Within r2SCAN, a neutral Sn vacancy in YAgSn in P63mc (Sn-rich) is found to have a formation energy of the unrelaxed defect of 3.37 eV.
Within r2SCAN with spin–orbit coupling, TeSe2O6 in P21/c, monoclinic is found to have an intrinsic conductivity per unit relaxation time (σ/τ) at T = 900 K of 2.1e-05 ×10¹⁸ per Ω m s.
N incorporated on the S sublattice (N(S)) in Ag2CdSnSeS3 in Cm, monoclinic (on the 2a site, fractional coordinates 0.86, 0, 0.72) was studied in HSE06, where its trap level Et − Ev (0/-1) equals 0.60 eV and its trap depth Ec − Et (0/-1) equals 0.53 eV.
Within r2SCAN with HSE06 band edges, vanadium incorporated on the Zn sublattice in ZnO (zinc oxide) in P63mc, hexagonal (2b site (1/3, 2/3, 0.83)) (remark: further charges may be stable) is found to have a trap level Et − Ev (+3/+2) of 1.13 eV, a trap depth Ec − Et (+3/+2) of 1.31 eV and a trap depth Ec − Et (+2/+1) of 0.74 eV.
Within r2SCAN, Ca2CuGe6 in Amm2, orthorhombic is found to have a light transmittance τv of a 10 nm layer of 24 %.
Within r2SCAN with HSE06 band edges, Nb incorporated on the Zr sublattice (Nb(Zr)) in SrZr(PO4)2 in P-1, triclinic is found to have a trap depth Ec − Et (0/-1) of 1.26 eV.
V2Ir3Pt in Cmmm, orthorhombic was studied in r2SCAN with spin–orbit coupling, where its orbital magnetic moment of platinum with spins along c equals 0.025 μ_B and its Pt orbital magnetic moment (spin quantization axis along b) equals 0.012 μ_B.
SrTc2O8 in R-3 (at 300 K) was studied in r2SCAN, where its frequency at which the normalised accumulated lattice thermal conductivity for 100 nm crystallites reaches 90% equals 335 cm-1.
Within r2SCAN+rVV10, ZnSnAs2(101) on AgGaSe2(101) (remark: this method missed its lab check) is found to have a ΔEv (film relative to the substrate) of 0.38 eV and a ΔEc (film relative to the substrate) of -0.16 eV.
Within r2SCAN, CaB2O4 (calcium metaborate) in Pbcn, orthorhombic (T = 300 K) is found to have a v_median of heat carriers along the axis of smallest κ of 2.1 km/s.
Within r2SCAN, the 197Au Mössbauer spectrum of HfTiPdAu in P4mm is found to have a quadrupolar splitting for Au of -2.23 mm/s, an EFG tensor eigenvalue Vzz for Au of -21.0 ×10²¹ V/m² and an EFG asymmetry parameter η at the Au site of 0.00.
Within r2SCAN with spin–orbit coupling, MnSnRuO6 in P42nm, tetragonal is found to have an orbital magnetic moment of manganese with spins along c of -0.014 μ_B, an orbital magnetic moment of ruthenium with spins along c of 0.034 μ_B, a m_orb(Mn) for M ∥ a of -0.014 μ_B and a m_orb(Ru) for M ∥ a of 0.009 μ_B.
ZnInGaTe2Se2 in C2, monoclinic was studied in r2SCAN+rVV10, where its Ga a-axis RMS displacement at 298 K equals 0.111 Å, its rms displacement of Ga along the b axis at 298 K equals 0.106 Å, its square root of the c-axis mean-square displacement (MSD) of Ga at 298 K equals 0.121 Å, its Te a-axis RMS displacement at 298 K equals 0.110 Å, its rms displacement of Te along the b axis at 298 K equals 0.114 Å and its square root of the c-axis mean-square displacement (MSD) of Te at 298 K equals 0.110 Å.
Within HSE06 with spin–orbit coupling, n-type carriers in Pb3SnTe4 in Pm-3m, cubic is found to have a (S²σ/τ)_max at T = 600 K subject to abs(S) ≥ 100 μV/K of 14 ×10¹⁰ W/(m K² s) and a (S²σ/τ)_max at T = 900 K subject to abs(S) ≥ 100 μV/K of 33 ×10¹⁰ W/(m K² s).
Interstitial H in MgCd7O8 in P3m1 (in the growth that favours it most) was studied in r2SCAN with HSE06 band edges, where its ΔEf(q = 0) with the Fermi energy at the VBM equals 0.13 eV.
Within r2SCAN+rVV10, the 197Au Mössbauer parameters of RaYAuSe3 in Cmcm, orthorhombic is found to have a quadrupolar splitting for Au of -0.96 mm/s, an EFG tensor eigenvalue Vzz for Au of -8.33 ×10²¹ V/m² and an EFG asymmetry parameter η at the Au site of 0.75.